DFT results

Q: What does AM05 give for AlNbCO (P3m1)?
A: The D(E) averaged from about 0.2 eV below to about 0.2 eV above EF is 0.205 states/eV per atom and the Fermi velocity averaged over the Fermi surface is 3.763 10⁵ m/s.

Q: What does PBEsol give for TiTaNb2C4 (I-4m2, no. 119)?
A: The D(E) averaged from about 0.2 eV below to about 0.2 eV above EF is 0.329 states/eV per atom, the Hill shear modulus is 227.9 GPa, the E_Hill is 551.0 GPa, the elastic stiffness coefficient c11 is 716.2 GPa, the elastic stiffness coefficient c12 is 111.3 GPa and the elastic stiffness coefficient c13 is 117.0 GPa.

Q: What does PBEsol give for zirconium monosulfide (P4/nmm, no. 129) (applied [100]–[001] shear of +2.25%)?
A: The D(E) averaged from about 0.2 eV below to about 0.2 eV above EF is 0.653 states/eV per atom, the direction-averaged Drude plasma frequency is 6.126 eV, the ρ0λ averaged over transport directions is 8.607 10⁻¹⁶ Ω m², the E_strain is 0.712 meV/atom and the shearing stress (τ) is 0.747 GPa.

Task: estimate the PBEsol result for hexagonal rhenium diboride (-0.5% uniaxial deformation along [0001]).
Answer: D(E) averaged from about 0.2 eV below to about 0.2 eV above EF 0.207 states/eV per atom, direction-averaged Drude plasma frequency 6.128 eV, Drude ħω_p (ab-plane component) 4.594 eV, ħω_p,c 8.394 eV, ρ0λ averaged over transport directions 10.88 10⁻¹⁶ Ω m² and in-plane ρλ product 17.15 10⁻¹⁶ Ω m²